NiAl (nickel monoaluminide) in #221, unsupported nanowire of diameter 1.27 nm with its axis along [111], made, 54 atoms per repeat, as Al27Ni27, 300 K, current along the wire, by projection on atomic spheres by DFT (r2SCAN) -> ballistic conductance fraction at undercoordinated sites 56.0 %